{"formula": "reaction Ru(CH2CHCH2)2(cod)* → Ru(CH2CHCH2)(CH2CCH2)(cod)* + H* on Ru(0001) precovered with 7.5 CO per nm²", "case": "1.59 nm² cell, cod: 1,5-cyclooctadiene", "xc": "harmonic transition-state theory on optB88-vdW//rev-vdW-DF2", "remark": "the same calculation in rev-vdW-DF2 missed its lab check on clean surfaces' barriers; any barrier to entering the layer is left out; may be too fast, as any rise to the separated fragments isn't counted", "log10(reaction probability per collision from the gas) at 300 °C, site blocking by the layer ignored": 0.0}
{"formula": "reaction HCOOH* → CHOH* + O* on Ir(211) precovered with 1.6 hfac per nm²", "case": "1.82 nm² cell, hfac: hexafluoroacetylacetonate", "xc": "harmonic transition-state theory on r2SCAN+rVV10//rev-vdW-DF2", "remark": "the same calculation in rev-vdW-DF2 missed its lab check on clean surfaces' barriers; any barrier to entering the layer is left out", "log10(reaction probability per collision from the gas) at 300 °C, site blocking by the layer ignored": 0.0}
{"formula": "reaction Mo(CH2CHCH2)Cp(CO)2* → Mo(CH2CHCH2)(CO)2* + (Cp)* on Mo(110) precovered with 4.6 O per nm²", "case": "slab cell with a surface area of 1.75 nm²", "xc": "harmonic transition-state theory on optB88-vdW//rev-vdW-DF2", "remark": "the same calculation in rev-vdW-DF2 missed its lab check on clean surfaces' barriers; the barrier may be too high, as the path starts above the reactants' lowest state; any barrier to entering the layer is left out; DFT didn't follow the whole path; may be too fast, as any rise to the separated fragments isn't counted", "log10(reaction probability per collision from the gas) at 300 °C, site blocking by the layer ignored": 0.0}
{"formula": "the reaction AlH(CH3)2* → AlH(CH3)* + CH3* on Al/Ni-terminated NiAl(110) precovered with 7.5 CH3 per nm²", "case": "0.94 nm² cell", "xc": "harmonic transition-state theory on rev-vdW-DF2", "remark": "this method missed its lab check on clean surfaces' barriers; the barrier may be far too high, as the path may not begin at the reactant's lowest pose; counts from the reactant's rearranged layer; the top may be too high, as its layer is in a higher form than the reactant's", "log10(reaction probability per collision from the gas) at 300 °C, site blocking by the layer ignored": -3.8}
{"formula": "the reaction RuF5* → RuF4* + F* on Al-terminated RuAl(100) precovered with 5.6 CH3 per nm²", "case": "1.07 nm² cell", "xc": "harmonic transition-state theory on r2SCAN+rVV10//rev-vdW-DF2", "remark": "the same calculation in rev-vdW-DF2 missed its lab check on clean surfaces' barriers; the layer rearranges into a higher form than its reference, and a lower one may exist; any barrier to entering the layer is left out", "log10(reaction probability per collision from the gas) at 300 °C, site blocking by the layer ignored": 0.0}
{"formula": "reaction ScCp2Cl* → Sc(cyclo[CCHCHCHCH])CpCl* + H* on Al/Sc-terminated Al3Sc(111) precovered with 15.3 Al per nm²", "case": "slab cell with a surface area of 2.03 nm²", "xc": "harmonic transition-state theory on rev-vdW-DF2", "remark": "this method missed its lab check on clean surfaces' barriers; the surface itself rearranges; may be too fast, as any rise to the separated fragments isn't counted", "log10 γ at 300 °C, γ = reaction probability per gas-surface collision": -1.7}
{"formula": "the reaction SiHCl3* → SiHCl2* + Cl* on Ni/Si-terminated NiSi(111) precovered with 0.6 iPr-dad per nm²", "case": "1.54 nm² cell, iPr-dad: 1,4-diisopropyl-1,4-diazabutadiene", "xc": "harmonic transition-state theory on rev-vdW-DF2", "remark": "this method missed its lab check on clean surfaces' barriers; the path may rise further; any barrier to entering the layer is left out; only an estimate, as no saddle converged", "log10(reaction probability per collision from the gas) at 300 °C, site blocking by the layer ignored": -2.1}
{"formula": "SiH3CH3* → SiH2CH3* + H* on Co/Si-terminated CoSi(100) with 3.2 Me-amd per nm²", "case": "1.56 nm² cell, Me-amd: N,N'-dimethylacetamidinate", "xc": "harmonic transition-state theory on rev-vdW-DF2", "remark": "this method missed its lab check on clean surfaces' barriers; the layer has a lower arrangement that the search missed", "log10(reaction probability per collision from the gas) at 300 °C, site blocking by the layer ignored": -5.6}
{"formula": "reaction Si2Cl6* → 2 SiCl3* on Si-terminated IrSi(011) (axes b < a < c) precovered with 19.1 Ir per nm²", "case": "slab cell with a surface area of 1.57 nm²", "xc": "harmonic transition-state theory on RPBE//rev-vdW-DF2", "remark": "DFT didn't follow the whole path; the saddle is mainly another motion than the bond's breaking; may be too fast, as any rise to the separated fragments isn't counted", "log10 γ at 300 °C, γ = reaction probability per gas-surface collision": -19.1}
{"formula": "MoI4* dissociation to MoI3* + I* on the (110) face of Si-terminated Mo3Si carrying 7.4 CH3 per nm²", "case": "slab cell with a surface area of 1.35 nm²", "xc": "harmonic transition-state theory on r2SCAN+rVV10//rev-vdW-DF2", "remark": "the same calculation in rev-vdW-DF2 missed its lab check on clean surfaces' barriers; the layer has a lower arrangement that the search missed; the layer rearranges into a higher form than its reference, and a lower one may exist; any barrier to entering the layer is left out; only an estimate, as no saddle converged; may be too fast, as any rise to the separated fragments isn't counted", "log10(reaction probability per collision from the gas) at 300 °C, site blocking by the layer ignored": -4.0}
{"formula": "elementary step *O3 → *O2 + *O on Rh(211) in the presence of 1.7 adsorbed MeCp per nm²", "case": "slab cell with a surface area of 1.78 nm²", "xc": "harmonic transition-state theory on optB88-vdW//rev-vdW-DF2", "remark": "the same calculation in rev-vdW-DF2 missed its lab check on clean surfaces' barriers; the layer has a lower arrangement that the search missed; no saddle was found on the path", "log10(reaction probability per collision from the gas) at 300 °C, site blocking by the layer ignored": 0.0}
{"formula": "SiH3Cl* → SiH3* + Cl* on the Si-terminated tetragonal WSi2(112) surface with 9.6 CO/nm² preadsorbed", "case": "slab cell with a surface area of 1.24 nm²", "xc": "harmonic transition-state theory on RPBE//rev-vdW-DF2", "remark": "the layer has a lower arrangement that the search missed; the surface itself rearranges; counts from the reactant's rearranged layer; the top may be too high, as its layer is in a higher form than the reactant's; the search may have missed a lower arrangement of the layer; may include a further rebuilding of the surface; the layer is metastable", "log10(reaction probability per collision from the gas) at 300 °C, site blocking by the layer ignored": -26.9}
{"formula": "the reaction SiH2I2* → SiHI2* + H* on Si-terminated tetragonal MoSi2(112) precovered with 14.5 F per nm²", "case": "1.24 nm² cell", "xc": "harmonic transition-state theory on optB88-vdW//rev-vdW-DF2", "remark": "the same calculation in rev-vdW-DF2 missed its lab check on clean surfaces' barriers; the layer has a lower arrangement that the search missed; the surface itself rearranges; the layer rearranges into a higher form than its reference, and a lower one may exist; may include a further rebuilding of the surface", "log10(reaction probability per collision from the gas) at 300 °C, site blocking by the layer ignored": -10.8}
{"formula": "surface reaction of Cu(1-dimethylamino-2-propoxide)2*, Cu(dmap)2* → Cu(CH3N(CH3)CH2CH(CH2)O)(dmap)* + H*, on Al-terminated θ-CuAl2(001) with 2.7 CH3CH(CH2)CH3 per nm² already adsorbed", "case": "1.83 nm² cell, dmap: 1-dimethylamino-2-propoxide", "xc": "harmonic transition-state theory on RPBE//rev-vdW-DF2", "remark": "the surface itself rearranges; the layer rearranges into a higher form than its reference, and a lower one may exist; the search may have missed a lower arrangement of the layer; any barrier to entering the layer is left out; may be too fast, as any rise to the separated fragments isn't counted", "log10(reaction probability per collision from the gas) at 300 °C, site blocking by the layer ignored": -22.7}
{"formula": "the reaction RuO4* → RuO3* + O* on Ru/Si-terminated CsCl-type RuSi(110) precovered with 12.3 O per nm²", "case": "0.97 nm² cell", "xc": "harmonic transition-state theory on r2SCAN+rVV10//rev-vdW-DF2", "remark": "the same calculation in rev-vdW-DF2 missed its lab check on clean surfaces' barriers; the layer has a lower arrangement that the search missed; the barrier may be too high, as the path starts above the reactants' lowest state; the surface itself rearranges; the layer rearranges into a higher form than its reference, and a lower one may exist; the search may have missed a lower arrangement of the layer; may include a further rebuilding of the surface; any barrier to entering the layer is left out; an earlier saddle may be higher; may be too fast, as any rise to the separated fragments isn't counted", "log10(reaction probability per collision from the gas) at 300 °C, site blocking by the layer ignored": 0.0}